Computed values

Task: estimate the DFT-PBEsol result for Pt2IrSc3 in C2/m, #12.
Answer: highest Gamma-point phonon wavenumber of the calculated cell 309.6 1/cm

Q: What does DFT-PBEsol give for TiTaGe in P-62m, #189?
A: The bulk elastic modulus is 182 GPa.

Q: What does DFT (r2SCAN) give for WMo3O12 in P4, #75?
A: The mean atomic volume is 14 Å3/atom.

Q: What does r2SCAN+D3(BJ) give for Bi4Te4I3Cl in Cm, #8?
A: The density is 6.482 g/cm³, the mean nearest-neighbor separation is 3.075 Å, the lattice parameter along the a axis is 28.79 Å, the length of lattice vector b is 4.337 Å, the unit-cell edge length c is 7.491 Å and the conventional unit-cell parameter β is 105.1 deg.

Q: What does LDA+U give for CeNI in P4/nmm?
A: The theoretical band gap is 1.1 eV.

Task: estimate the EAM (force field) result for Co5Pt in Cmmm.
Answer: G_Hill 54.89 GPa, VRH-averaged elastic modulus E 149.7 GPa, polycrystalline Poisson's ratio ν (Hill average) 0.363, polycrystalline longitudinal elastic wave velocity vl 4.676 km/s, vt (polycrystal) 2.168 km/s and ΘD (elastic) 321.1 K

Q: What does PET-OMat-S+D3(BJ) (machine-learned potential) give for BeCdSn2As4 in I-4?
A: The ΔEf is -0.1 eV/atom.

Task: estimate the hybrid DFT (HSE06) result for ZnCoSi in P2_1/m, #11 (cell parameters taken from CoAlSi).
Answer: frequency of the lowest Γ-point optical mode (negative values denote imaginary frequencies) 114.6 1/cm

Q: What does DFT (r2SCAN) give for Nb3HfS8 in C2/m, #12 (remark: doubtful: it includes the strain energy of another functional's geometry)?
A: The ΔEf is -1.3 eV/atom.

Q: What does DFT (r2SCAN) give for Sn2Mg2Sr in I4/mmm, #139?
A: The frequency of the lowest Γ-point optical mode (negative values denote imaginary frequencies) is 48.62 1/cm.

Task: estimate the DFT (r2SCAN) result for HfZrTi2As2 in I4mm (at 2.5 GPa).
Answer: mean atomic volume 17 Å3/atom

Q: What does r2SCAN+rVV10 give for Fe2CdSiP in I4mm, #107 (remark: doubtful: the average over energy may be far from the value at the Fermi level itself, and can even change the other way)?
A: The electronic DOS in a window of about ±0.2 eV centered on the Fermi energy is 0.783 states/eV per atom.

Task: estimate the DFT (r2SCAN) result for Lu2S in P6_3mc, #186.
Answer: ρ0λ along c 27.61 10⁻¹⁶ Ω m²

Task: estimate the DFT-PBEsol result for SnGaMn in I4mm, #107 (remark: not the ground state; without LO-TO splitting).
Answer: ω_max(Γ) 225 1/cm

Q: What does DFT-PBEsol give for CuAg2Co3 in C2/m, #12?
A: The magnetic moment per atom is 0.8 μ_B/atom.

Task: estimate the MACE-MPA-0 (machine-learned potential) result for AgK3Rb2O2Te in Pmm2, #25 (biaxial ε∥ = +3%, (100) plane).
Answer: strain energy 8.217 meV per atom and average of the two in-plane principal stresses (tension taken as positive) 1.252 GPa

Task: estimate the DFT (r2SCAN) result for BaAuSiGe2 in I4mm.
Answer: electronic DOS in a window of about ±0.2 eV centered on the Fermi energy 0.228 states/eV per atom, polarization-averaged intraband plasma energy 4.951 eV, ħω_p,ab 5.791 eV, ħω_p,c 2.540 eV, bulk resistivity × MFP, directional mean 19.56 10⁻¹⁶ Ω m² and basal-plane ρλ 14.80 10⁻¹⁶ Ω m²

Q: What does SevenNet-0 (machine-learned potential) give for SnSc2CaO6 in R3, #146 (remark: without LO-TO splitting)?
A: The ω_max(Γ) is 619 1/cm.

Q: What does optB86b-vdW give for KCs3H4O4 in P1, #1 (remark: doubtful: it includes the strain energy of another functional's geometry)?
A: The ΔEf is -1.4 eV/atom.

Task: estimate the SevenNet-l3i5 (machine-learned potential) result for Zn2Ba2OSe2F2 in I4/mmm, #139.
Answer: frequency of the lowest Γ-point optical mode (negative values denote imaginary frequencies) -37.26 1/cm

Q: What does DFT (LDA) give for SnGe2SiO8 in Cmmm, #65?
A: The mean atomic volume is 9 Å3/atom.

Q: What does TM give for MoTi3C2As2 in P3m1, #156 (remark: doubtful: it includes the strain energy of another functional's geometry)?
A: The ΔEf is -0.9 eV/atom.

Q: What does DFT (r2SCAN) give for Fe2Co in P-3m1 (-1.5% biaxial strain in the (0001) plane)?
A: The lattice parameter along the a axis is 3.949 Å, the unit-cell edge length c is 4.968 Å, the density is 8.447 g/cm³, the mean nearest-neighbor separation is 2.425 Å, the shortest center-to-vertex distance in the Fe coordination polyhedron is 2.425 Å and the longest Fe–neighbour distance in the first coordination sphere is 2.487 Å.

Q: What does hybrid DFT (HSE06) give for chalcopyrite GaAgSe2 (remark: doubtful: it includes the strain energy of another functional's geometry)?
A: The ΔEf is -0.6 eV/atom.
As measured, GaAgSe2 (I-42d) has a formation enthalpy of -239.4 kJ/mol, or -0.6203 eV/atom (298 K, EMF).

Q: What does WC give for ZnBaO2 in Cmcm, #63 (biaxial ε∥ = -1.5%, (001) plane)?
A: The theoretical band gap is 2.5 eV.

Task: estimate the PET-MAD-S 1.6 (machine-learned potential) result for PdMoW2 in P4/mmm, #123.
Answer: C44 86.22 GPa, polycrystalline Poisson's ratio ν (Hill average) 0.354, polycrystalline longitudinal elastic wave velocity vl 4.795 km/s, vt (polycrystal) 2.277 km/s and ΘD (elastic) 305.3 K

Q: What does hybrid DFT (HSE06) give for InAuTe2 in P1, #1 (+1.6% biaxial strain parallel to (001), zero out-of-plane strain)?
A: The theoretical min. direct gap is 1.619 eV, the strain energy is 2.910 meV per atom and the average of the two in-plane principal stresses (tension taken as positive) is 0.831 GPa.

Q: What does DFT (r2SCAN) give for Ga3BP4 in R3m, #160?
A: The lattice parameter along the a axis is 3.705 Å, the unit-cell edge length c is 36.55 Å, the density is 3.942 g/cm³ and the mean nearest-neighbor separation is 2.209 Å.

Task: estimate the DD-r2SCANH result for Cd3Be2Se5 in R3m, #160.
Answer: theoretical min. direct gap 2.298 eV

Q: What does DFT-PBEsol give for BiScO4 in P2/c, #13?
A: The frequency of the lowest Γ-point optical mode (negative values denote imaginary frequencies) is 111.4 1/cm.

Q: What does DFT-PBEsol give for NbAg3Se4 in P-43m, #215?
A: The frequency of the lowest Γ-point optical mode (negative values denote imaginary frequencies) is 43.80 1/cm, the mean high-frequency relative permittivity is 6.114, the κl,avg (300 K) is 2.786 W/m·K, the average κL at 300 K (isotopically pure) is 2.804 W/m·K, the long-wavelength refractive index n∞ averaged over polarisation directions is 2.473 and the linear birefringence (e-ray index minus o-ray index) is 0.000.

Q: What does LMBJ give for GaCl in C2/m, #12?
A: The theoretical min. direct gap is 1.711 eV.